Calculated properties

[r2SCAN with HSE06 band edges] double perovskite Ca₂NaIO₆, Na_Ca center, Δμ from equilibrium with the host's decomposition products (remark: further charges may be stable): energy of formation for net charge +1 with the electron chemical potential at the VBM = 2.35 eV, energy of formation for net charge 0 with the electron chemical potential at the VBM = 1.56 eV, energy of formation for net charge -1 with the electron chemical potential at the VBM = 3.04 eV
[r2SCAN+rVV10] CdCsAs (P4/nmm, no. 129): nearest-neighbour bond length d(Cd–As) = 2.80 Å, nearest-neighbour bond length d(Cs–As) = 3.60 Å
[r2SCAN] Bi6MgO8(SO4)2 (C2), (100) surface, ending in O over O: outward relaxation of surface O atoms relative to the slab center = -0.13 Å
[r2SCAN with HSE06 band edges] KCuZrSe3 (Cmcm), Cu vacancy: acceptor ionization energy (0/-1) = 0.00 eV, transition level ε(0/-1) measured down from the CBM = 1.01 eV
[HSE06] yttria (Ia3̄, no. 206), tungsten interstitial migration, bixbyite, +2 charge state, unpaired electrons: 2: E_mig for 3D diffusion = 2.52 eV
[r2SCAN with HSE06 band edges] Ca₂SrO₃ (P3̄m1, no. 164), v_O center, Wyckoff position 1b at (0, 0, 0.5), most favourable chemical potential limit for the defect (remark: further charges may be stable): energy of formation for net charge +2 with the electron chemical potential at the VBM = -4.97 eV, energy of formation for net charge +1 with the electron chemical potential at the VBM = -2.71 eV, energy of formation for net charge 0 with the electron chemical potential at the VBM = 1.22 eV
[r2SCAN+rVV10 with HSE06 band edges] CdInAsS (R3m), Cd on In's site: unpaired-spin count for q = 0 = 1, unpaired-spin count for q = -1 = 0.00
[r2SCAN+rVV10 with HSE06 band edges] SnGa₄Sb₂Se (I4̄2m, no. 121), v_Se center: zero-phonon line for electron capture in charge state -1 = 0.50 eV, reorganisation energy λ for electron capture by a centre of charge -1 = 0.60 eV, average phonon energy ⟨ħω⟩ for electron trapping at a defect of charge -1 = 7 meV, Huang–Rhys factor (lower bound) for electron capture in the -1 charge state = 85.8, classical nonradiative multiphonon (NMP) barrier for electron capture in charge state -1 = 0.00 eV
[r2SCAN] MgY₂Ge₂ (P4/mbm, no. 127), v_Y⁰ center, Y-rich: unrelaxed defect formation energy = 3.85 eV
[HSE06] tetragonal PTO, Nb_Ti center (remark: further charges may be stable): transition level ε(+1/0) measured from the VBM = 2.52 eV, donor ionization energy (+1/0) = 0.60 eV
[HSE06 on a learned potential's paths] magnesium hexafluoroantimonate (P1̄, no. 2), magnesium interstitial migration, ion charge: 2, path: the easiest: activation energy for migration = 1.94 eV
[r2SCAN with HSE06 band edges] Bi₂Te₄O₁₁ (P2₁/c, no. 14), v_O center, 4e site (0.06, 0.65, 0.34): transition level ε(+2/0) measured from the VBM = 2.12 eV, transition level ε(+2/0) measured down from the CBM = 1.94 eV, transition level ε(0/-2) measured from the VBM = 2.50 eV, transition level ε(0/-2) measured down from the CBM = 1.57 eV
[r2SCAN+rVV10 with HSE06 band edges] wurtzite InAs (P63mc), Ni on In's site: no-phonon line energy for hole trapping by the defect in charge state -1 = 0.26 eV, relaxation energy E_rel (hole capture, initial charge -1) = 0.10 eV, ⟨ħω⟩ (h⁺ capture, initial q = -1) = 16 meV, lower-bound estimate of the Huang–Rhys parameter S for hole trapping in charge state -1 = 6.4, classical nonradiative hole-trapping barrier (defect charge -1 before capture) = 0.06 eV
[r2SCAN+rVV10] Mn₂Y₅Te₂ (Cmcm, no. 63): magnetization M = 0.00 μB/atom
[r2SCAN] Ni₁₆Zr₃Y₅As₁₂ (P6̄2m, no. 189), (112̄0) surface, Y₂Ni₃-terminated, with ZrAs₂ beneath: work function = 3.15 eV
[HSE06] spinel Sn3N4 (Fd-3m), interstitial Sn (remark: further charges may be stable): transition level ε(+4/+3) measured from the VBM = 1.52 eV, transition level ε(+4/+3) measured down from the CBM = 0.12 eV, transition level ε(+3/+2) measured from the VBM = 1.57 eV, transition level ε(+3/+2) measured down from the CBM = 0.07 eV, transition level ε(+2/+1) measured from the VBM = 1.60 eV, transition level ε(+2/+1) measured down from the CBM = 0.03 eV
[r2SCAN] Al₂ZnGeN₄ (I4̄2m, no. 121), (110) surface, ZnGeN₂-terminated, with N beneath, from the bulk band edges: ionization energy = 6.45 eV
[r2SCAN+rVV10] WNbS₄ (Pm, no. 6): strain ε of the layer when freed from the bulk = 0.0 %, bulk interlayer spacing = 6.07 Å, shortest interatomic distance between layers = 3.50 Å
[r2SCAN] AlPt₂Ti₂Sb (I4̄2d, no. 122), (112) surface, terminated by 2 Ti, with Pt beneath and, on the other side, AlSb-terminated, with Pt beneath: γ_avg = 1.63 J m-2, mean direction-averaged surface stress (tensile positive) = 0.3 N/m
[r2SCAN] RbH2PO3 (P21/c), (011) surface, ending in H over H2O4, from the bulk band edges: CBM depth below vacuum = -0.22 eV
[r2SCAN+rVV10 with HSE06 band edges] vanadium(V) oxide (Cmcm, no. 63), Liᵢ center: no-phonon line energy for hole trapping by the defect in charge state 0 = 2.79 eV, relaxation energy E_rel (hole capture, initial charge 0) = 0.28 eV, PL peak position for radiative hole capture by the 0 charge state = 2.51 eV, full width at half maximum of the emission band at 300 K for hole capture at charge 0 = 0.28 eV
[r2SCAN] MoTaN (P4/nmm, no. 129), (101) surface, MoN-terminated, with Ta beneath: outward relaxation of surface Mo atoms relative to the slab center = -0.09 Å, outward relaxation of surface N atoms relative to the slab center = -0.22 Å
[r2SCAN with HSE06 band edges] PdZnF₆ (R3̄, no. 148), In_Zn center (remark: further charges may be stable): unpaired-spin count for q = +1 = 0.00, unpaired-spin count for q = 0 = 1
[r2SCAN] (TaₓRu₁₋ₓ)₂O₅ (x = 0.625) (C2/c, no. 15), statistically disordered mixed crystal: heat of formation = -2.28 eV/atom